{"compound": "rock-salt MgO", "system": "(001) surface, 17.0 Å film", "method": "PBE", "electron affinity [eV]": 1.59, "experiment": "MgO (Fm-3m): electron affinity = 1 eV"}
{"compound": "Rb3BrI2", "space_group": "P4/mmm", "system": "(110) surface, 12.1 Å film", "method": "HSE06@PBE", "electron affinity [eV]": 1.43}
{"compound": "GaInS3", "space_group": "R3c", "system": "(11-20) surface, 12.9 Å film", "method": "PW91", "electron affinity [eV]": 4.87}
{"compound": "AlGaO3", "space_group": "R-3", "system": "(11-20) surface, 7.4 Å film", "method": "HSE06@PBE", "electron affinity [eV]": 4.50}
{"compound": "Rb4HCl3", "space_group": "P4/mmm", "system": "(110) surface, 6.5 Å film", "method": "HSE06@PBE", "electron affinity [eV]": 0.80}
{"compound": "MgCdSSe", "space_group": "P3m1", "system": "(11-20) surface, 8.3 Å film", "method": "PBE", "electron affinity [eV]": 3.96}
{"compound": "Si2GeSn", "space_group": "R3m", "system": "(11-20) surface, 8.1 Å film, hydrogen-capped", "method": "PBEsol", "electron affinity [eV]": 3.53}
{"compound": "SnTiS4", "space_group": "Imma", "system": "(110) surface, 10.2 Å film", "method": "PBE", "electron affinity [eV]": 5.41}
{"compound": "corundum-type In2O3", "space_group": "R-3c", "system": "(0001) surface, 7.3 Å film", "method": "LDA", "electron affinity [eV]": 5.59, "experiment": "In2O3 (Ia-3): electron affinity = 4.5 eV"}
{"compound": "AlGa2P3", "space_group": "Imm2", "system": "(010) surface, 5.8 Å film", "method": "PBE+D3(BJ)", "electron affinity [eV]": 5.10}
{"compound": "Al2GeSiO7", "space_group": "Cm", "system": "(010) surface, 11.8 Å film", "method": "HSE06@PBE", "electron affinity [eV]": 3.73}
{"compound": "CuGaSSe", "space_group": "P3m1", "system": "(11-20) surface, 3.9 Å film", "method": "PBE", "electron affinity [eV]": 3.76}